First-principles data

AlAgSr (Pmma)
functional: PET-MAD, harmonic, on a structure that the potential relaxed and DFT didn't
lowest zone-center optical phonon frequency (MLIP, imaginary shown as negative): 61 cm-1
MLIP highest zone-center phonon frequency without the non-analytical correction: 233 cm-1
lowest phonon frequency at cell-doubling wavevectors from a machine-learning potential (negative if imaginary): 39 cm-1
frequency of the most unstable phonon mode with a machine-learned interatomic potential (negative, or 0 if all modes are stable): 0 cm-1
maximum phonon frequency (machine-learning potential): 234 cm-1
mean phonon frequency ⟨ω⟩ (MLIP): 126 cm-1

Bi4O6S4 (P-1)
functional: a learned potential, harmonic, on a structure that the potential relaxed and DFT didn't
lowest zone-center optical phonon frequency (MLIP, imaginary shown as negative): 16 cm-1
MLIP highest zone-center phonon frequency without the non-analytical correction: 1170 cm-1
lowest phonon frequency at cell-doubling wavevectors from a machine-learning potential (negative if imaginary): -35 cm-1
frequency of the most unstable phonon mode with a machine-learned interatomic potential (negative, or 0 if all modes are stable): -35 cm-1
maximum phonon frequency (machine-learning potential): 1172 cm-1

Zn2Gd2O5 (Pm)
functional: PET-OMat, harmonic, on a structure that the potential relaxed and DFT didn't
lowest zone-center optical phonon frequency (MLIP, imaginary shown as negative): 23 cm-1
MLIP highest zone-center phonon frequency without the non-analytical correction: 585 cm-1
lowest phonon frequency at cell-doubling wavevectors from a machine-learning potential (negative if imaginary): 11 cm-1
frequency of the most unstable phonon mode with a machine-learned interatomic potential (negative, or 0 if all modes are stable): 0 cm-1
maximum phonon frequency (machine-learning potential): 592 cm-1
mean phonon frequency ⟨ω⟩ (MLIP): 278 cm-1

MoHfO5 (P-1)
functional: PET-MAD, harmonic, on a structure that the potential relaxed and DFT didn't
lowest zone-center optical phonon frequency (MLIP, imaginary shown as negative): 24 cm-1
MLIP highest zone-center phonon frequency without the non-analytical correction: 977 cm-1
lowest phonon frequency at cell-doubling wavevectors from a machine-learning potential (negative if imaginary): 10 cm-1
frequency of the most unstable phonon mode with a machine-learned interatomic potential (negative, or 0 if all modes are stable): 0 cm-1
maximum phonon frequency (machine-learning potential): 989 cm-1
mean phonon frequency ⟨ω⟩ (MLIP): 377 cm-1

MgCoSb6 (P-1)
functional: PET-MAD, harmonic, on a structure that the potential relaxed and DFT didn't
lowest zone-center optical phonon frequency (MLIP, imaginary shown as negative): 14 cm-1
MLIP highest zone-center phonon frequency without the non-analytical correction: 325 cm-1
lowest phonon frequency at cell-doubling wavevectors from a machine-learning potential (negative if imaginary): 6 cm-1
frequency of the most unstable phonon mode with a machine-learned interatomic potential (negative, or 0 if all modes are stable): 0 cm-1
maximum phonon frequency (machine-learning potential): 326 cm-1
mean phonon frequency ⟨ω⟩ (MLIP): 136 cm-1

MoPtMgO6 (I41/amd)
functional: PET-MAD, harmonic, on a structure that the potential relaxed and DFT didn't
lowest zone-center optical phonon frequency (MLIP, imaginary shown as negative): 48 cm-1
MLIP highest zone-center phonon frequency without the non-analytical correction: 953 cm-1
lowest phonon frequency at cell-doubling wavevectors from a machine-learning potential (negative if imaginary): 30 cm-1
frequency of the most unstable phonon mode with a machine-learned interatomic potential (negative, or 0 if all modes are stable): 0 cm-1
maximum phonon frequency (machine-learning potential): 953 cm-1
mean phonon frequency ⟨ω⟩ (MLIP): 386 cm-1

WTi3N6 (Ia-3)
functional: PET-MAD, harmonic, on a structure that the potential relaxed and DFT didn't
lowest zone-center optical phonon frequency (MLIP, imaginary shown as negative): -96 cm-1
MLIP highest zone-center phonon frequency without the non-analytical correction: 862 cm-1
lowest phonon frequency at cell-doubling wavevectors from a machine-learning potential (negative if imaginary): -74 cm-1
frequency of the most unstable phonon mode with a machine-learned interatomic potential (negative, or 0 if all modes are stable): -96 cm-1
maximum phonon frequency (machine-learning potential): 870 cm-1

Au4SrS3 (C2/m)
functional: PET-MAD, harmonic, on a structure that the potential relaxed and DFT didn't
lowest zone-center optical phonon frequency (MLIP, imaginary shown as negative): 7 cm-1
MLIP highest zone-center phonon frequency without the non-analytical correction: 379 cm-1
lowest phonon frequency at cell-doubling wavevectors from a machine-learning potential (negative if imaginary): -7 cm-1
maximum phonon frequency (machine-learning potential): 381 cm-1

UZnCaO5 (P21/m)
functional: PET-OMat, harmonic, on a structure that the potential relaxed and DFT didn't
lowest zone-center optical phonon frequency (MLIP, imaginary shown as negative): 28 cm-1
MLIP highest zone-center phonon frequency without the non-analytical correction: 681 cm-1
lowest phonon frequency at cell-doubling wavevectors from a machine-learning potential (negative if imaginary): 14 cm-1
frequency of the most unstable phonon mode with a machine-learned interatomic potential (negative, or 0 if all modes are stable): 0 cm-1
maximum phonon frequency (machine-learning potential): 737 cm-1
mean phonon frequency ⟨ω⟩ (MLIP): 307 cm-1

Cu2Eu3Se4 (R-3m)
functional: PET-OMat, harmonic, on a structure that the potential relaxed and DFT didn't
lowest zone-center optical phonon frequency (MLIP, imaginary shown as negative): 18 cm-1
MLIP highest zone-center phonon frequency without the non-analytical correction: 175 cm-1
lowest phonon frequency at cell-doubling wavevectors from a machine-learning potential (negative if imaginary): -15 cm-1
frequency of the most unstable phonon mode with a machine-learned interatomic potential (negative, or 0 if all modes are stable): -15 cm-1
maximum phonon frequency (machine-learning potential): 175 cm-1

FeNbHf2 (P-3m1)
functional: PET-OMat, harmonic, on a structure that the potential relaxed and DFT didn't
lowest zone-center optical phonon frequency (MLIP, imaginary shown as negative): 9 cm-1
MLIP highest zone-center phonon frequency without the non-analytical correction: 328 cm-1
lowest phonon frequency at cell-doubling wavevectors from a machine-learning potential (negative if imaginary): 4 cm-1
frequency of the most unstable phonon mode with a machine-learned interatomic potential (negative, or 0 if all modes are stable): 0 cm-1
maximum phonon frequency (machine-learning potential): 328 cm-1
mean phonon frequency ⟨ω⟩ (MLIP): 136 cm-1

NbTi3P5 (P3m1)
functional: PET-MAD, harmonic, on a structure that the potential relaxed and DFT didn't
lowest zone-center optical phonon frequency (MLIP, imaginary shown as negative): -94 cm-1
MLIP highest zone-center phonon frequency without the non-analytical correction: 486 cm-1
lowest phonon frequency at cell-doubling wavevectors from a machine-learning potential (negative if imaginary): -94 cm-1
frequency of the most unstable phonon mode with a machine-learned interatomic potential (negative, or 0 if all modes are stable): -94 cm-1
maximum phonon frequency (machine-learning potential): 486 cm-1

Ni3NbP3 (Pbam)
functional: PET-MAD, harmonic, on a structure that the potential relaxed and DFT didn't
lowest zone-center optical phonon frequency (MLIP, imaginary shown as negative): 88 cm-1
MLIP highest zone-center phonon frequency without the non-analytical correction: 422 cm-1
lowest phonon frequency at cell-doubling wavevectors from a machine-learning potential (negative if imaginary): 51 cm-1
frequency of the most unstable phonon mode with a machine-learned interatomic potential (negative, or 0 if all modes are stable): 0 cm-1
maximum phonon frequency (machine-learning potential): 422 cm-1
mean phonon frequency ⟨ω⟩ (MLIP): 244 cm-1

Bi2S5 (P21)
functional: PET-MAD, harmonic, on a structure that the potential relaxed and DFT didn't
lowest zone-center optical phonon frequency (MLIP, imaginary shown as negative): -29 cm-1
MLIP highest zone-center phonon frequency without the non-analytical correction: 458 cm-1
lowest phonon frequency at cell-doubling wavevectors from a machine-learning potential (negative if imaginary): -29 cm-1
frequency of the most unstable phonon mode with a machine-learned interatomic potential (negative, or 0 if all modes are stable): -29 cm-1
maximum phonon frequency (machine-learning potential): 458 cm-1

Ba2HfNbTe6 (P3)
functional: PET-MAD, harmonic, on a structure that the potential relaxed and DFT didn't
lowest zone-center optical phonon frequency (MLIP, imaginary shown as negative): 13 cm-1
MLIP highest zone-center phonon frequency without the non-analytical correction: 212 cm-1
frequency of the most unstable phonon mode with a machine-learned interatomic potential (negative, or 0 if all modes are stable): 0 cm-1
maximum phonon frequency (machine-learning potential): 213 cm-1
mean phonon frequency ⟨ω⟩ (MLIP): 90 cm-1
upper edge divided by lower edge of the lowest-frequency gap in the phonon spectrum computed with a machine-learning force field (1 without a gap): 1.17

AlMnSi2 (Cmcm)
functional: PET-OMat, harmonic, on a structure that the potential relaxed and DFT didn't
lowest zone-center optical phonon frequency (MLIP, imaginary shown as negative): -67 cm-1
MLIP highest zone-center phonon frequency without the non-analytical correction: 447 cm-1
lowest phonon frequency at cell-doubling wavevectors from a machine-learning potential (negative if imaginary): -65 cm-1
frequency of the most unstable phonon mode with a machine-learned interatomic potential (negative, or 0 if all modes are stable): -67 cm-1
maximum phonon frequency (machine-learning potential): 447 cm-1

SnCu3O5 (P21)
functional: PET-OMat, harmonic, on a structure that the potential relaxed and DFT didn't
lowest zone-center optical phonon frequency (MLIP, imaginary shown as negative): 8 cm-1
MLIP highest zone-center phonon frequency without the non-analytical correction: 699 cm-1
lowest phonon frequency at cell-doubling wavevectors from a machine-learning potential (negative if imaginary): 4 cm-1
frequency of the most unstable phonon mode with a machine-learned interatomic potential (negative, or 0 if all modes are stable): 0 cm-1
maximum phonon frequency (machine-learning potential): 709 cm-1
mean phonon frequency ⟨ω⟩ (MLIP): 311 cm-1

Gd2Ca2O5 (C2/m)
functional: PET-OMat, harmonic, on a structure that the potential relaxed and DFT didn't
lowest zone-center optical phonon frequency (MLIP, imaginary shown as negative): 18 cm-1
MLIP highest zone-center phonon frequency without the non-analytical correction: 547 cm-1
lowest phonon frequency at cell-doubling wavevectors from a machine-learning potential (negative if imaginary): 11 cm-1
frequency of the most unstable phonon mode with a machine-learned interatomic potential (negative, or 0 if all modes are stable): 0 cm-1
maximum phonon frequency (machine-learning potential): 579 cm-1
mean phonon frequency ⟨ω⟩ (MLIP): 270 cm-1

La2WO7 (P3)
functional: PET-MAD, harmonic, on a structure that the potential relaxed and DFT didn't
lowest zone-center optical phonon frequency (MLIP, imaginary shown as negative): 58 cm-1
MLIP highest zone-center phonon frequency without the non-analytical correction: 900 cm-1
lowest phonon frequency at cell-doubling wavevectors from a machine-learning potential (negative if imaginary): 12 cm-1
frequency of the most unstable phonon mode with a machine-learned interatomic potential (negative, or 0 if all modes are stable): 0 cm-1
maximum phonon frequency (machine-learning potential): 904 cm-1
mean phonon frequency ⟨ω⟩ (MLIP): 339 cm-1

Sn2MgBaSe6 (C2/c)
functional: PET-MAD, harmonic, on a structure that the potential relaxed and DFT didn't
lowest zone-center optical phonon frequency (MLIP, imaginary shown as negative): 33 cm-1
MLIP highest zone-center phonon frequency without the non-analytical correction: 261 cm-1
lowest phonon frequency at cell-doubling wavevectors from a machine-learning potential (negative if imaginary): 26 cm-1
frequency of the most unstable phonon mode with a machine-learned interatomic potential (negative, or 0 if all modes are stable): 0 cm-1
maximum phonon frequency (machine-learning potential): 275 cm-1
mean phonon frequency ⟨ω⟩ (MLIP): 132 cm-1

bismuth(III) oxide (P3)
functional: a learned potential, harmonic, on a structure that the potential relaxed and DFT didn't
lowest zone-center optical phonon frequency (MLIP, imaginary shown as negative): 37 cm-1
MLIP highest zone-center phonon frequency without the non-analytical correction: 583 cm-1
lowest phonon frequency at cell-doubling wavevectors from a machine-learning potential (negative if imaginary): 32 cm-1
frequency of the most unstable phonon mode with a machine-learned interatomic potential (negative, or 0 if all modes are stable): 0 cm-1
maximum phonon frequency (machine-learning potential): 649 cm-1
mean phonon frequency ⟨ω⟩ (MLIP): 255 cm-1

HfYGe2N5 (Pnma)
functional: PET-MAD, harmonic, on a structure that the potential relaxed and DFT didn't
lowest zone-center optical phonon frequency (MLIP, imaginary shown as negative): 49 cm-1
MLIP highest zone-center phonon frequency without the non-analytical correction: 863 cm-1
lowest phonon frequency at cell-doubling wavevectors from a machine-learning potential (negative if imaginary): 35 cm-1
frequency of the most unstable phonon mode with a machine-learned interatomic potential (negative, or 0 if all modes are stable): 0 cm-1
maximum phonon frequency (machine-learning potential): 863 cm-1
mean phonon frequency ⟨ω⟩ (MLIP): 402 cm-1

Sc3CuO6 (Imma)
functional: PET-MAD, harmonic, on a structure that the potential relaxed and DFT didn't
lowest zone-center optical phonon frequency (MLIP, imaginary shown as negative): 120 cm-1
MLIP highest zone-center phonon frequency without the non-analytical correction: 711 cm-1
lowest phonon frequency at cell-doubling wavevectors from a machine-learning potential (negative if imaginary): 58 cm-1
frequency of the most unstable phonon mode with a machine-learned interatomic potential (negative, or 0 if all modes are stable): 0 cm-1
maximum phonon frequency (machine-learning potential): 759 cm-1
mean phonon frequency ⟨ω⟩ (MLIP): 370 cm-1

GeBPO5 (C2/c)
functional: PET-MAD, harmonic, on a structure that the potential relaxed and DFT didn't
lowest zone-center optical phonon frequency (MLIP, imaginary shown as negative): 59 cm-1
MLIP highest zone-center phonon frequency without the non-analytical correction: 1207 cm-1
lowest phonon frequency at cell-doubling wavevectors from a machine-learning potential (negative if imaginary): 33 cm-1
maximum phonon frequency (machine-learning potential): 1215 cm-1